At the HISS level, ZrAgGa (I4mm, no. 107) shows a calculated band gap E_g of 0.00 eV.
According to PET-OMat-S (machine-learned potential), W2Mo2Ir3Pt (Cmm2) has an E_f of -0.33 eV per atom.
At the HSE06 level, NaLiIn2Te4 (I-4, no. 82) (remark: without LO-TO splitting) shows a top zone-centre optical mode of 261 cm^-1.
According to HSE06, LaInSeS (Pm, no. 6) has a V/N of 25.5 Å3/atom.
At the r2SCAN+D4 level, LuTeH (P-6m2, no. 187) shows a mean electronic dielectric constant ε_∞ of 10.06 and a static refractive index n(0) averaged over directions of 3.172.
At the Stillinger-Weber (force field) level, Cd4Hg3S6Se (R3m, no. 160) (2 GPa) shows a lowest optical-branch frequency at the BZ center (negative for an imaginary mode) of 28.78 cm^-1.
At the LDA level, CuNiH3 (Pm-3m, no. 221) (in the unit cell of LiNiH3) shows a near-Fermi-level density of states (DOS, window half-width ≈ 0.2 eV) of 0.146 states/eV per atom and a largest on-site spin moment of 0.000 μB.
According to r2SCAN, BaSrCl4 (R-3m, no. 166) has an orientationally averaged effective hole mass (harmonic average) of 1.292 mₑ.
According to PET-OMat-S (machine-learned potential), CaMg3Ta2N6 (P1, no. 1) (remark: without LO-TO splitting) has a top zone-centre optical mode of 856 cm^-1.
According to vdW-DF3-opt2, Au3Ge (Pm-3m, no. 221) has a lowest optical-branch frequency at the BZ center (negative for an imaginary mode) of 48.39 cm^-1.
According to HSE06, Li2BaCaSb2 (P-3m1, no. 164) (in the unit cell of Li2BaCaAs2) has a calculated band gap E_g of 0.59 eV.
According to MACE-MPA-0 (machine-learned potential), ZrNi6Si4 (P-6m2) has a bulk modulus B_0 of 174 GPa.
According to r2SCAN, IrBiS (Pca21, no. 29) has an E_f of -0.34 eV per atom.
At the AM05 level, VSn3 (I4/mmm, no. 139) shows a total magnetic moment per atom of 0.74 μB per atom.
At the HSE06 level, CaSnO3 (R-3) (-2% uniaxial strain along [11-20]) (remark: without LO-TO splitting) shows a top zone-centre optical mode of 638 cm^-1.
At the HSE06 level, AgIn5S4Se4 (P-42m, no. 111) shows an E_f of -0.62 eV per atom.
At the WC level, beta-ZrSi (+2% (010) biaxial strain) (remark: doubtful) shows a ⟨v_F⟩ of 4.119 10⁵ m/s.
At the HISS level, MgHgGe2As3P (P1, no. 1) shows a calculated minimum direct energy gap of 1.377 eV and an orientationally averaged effective hole mass (harmonic average) of 0.200 mₑ.
According to rMS-RPBEl, HfIrPtNi (Pmmm, no. 47) has a V/N of 14.6 Å3/atom.
According to HSE06, HfAuCuIn (F-43m, no. 216) (remark: doubtful: it includes the strain energy of another functional's geometry) has an E_f of -0.32 eV per atom.
At the r2SCANh level, LuNbAl4 (F-43m, no. 216) shows a V/N of 17.2 Å3/atom.
According to HSE06, Ti2CuGe (P4/mmm, no. 123) (+0.5% (001) biaxial strain) has a calculated band gap E_g of 0.00 eV.
At the vdW-DF3-opt1 level, Cu3In2Te2 (R-3m, no. 166) shows a near-Fermi-level density of states (DOS, window half-width ≈ 0.2 eV) of 0.227 states/eV per atom.
At the PBEsol level, AlRuAs (P4/nmm, no. 129) (in the unit cell of MgRuAs) shows a ρλ product along [001] of 26.01 10⁻¹⁶ Ω m².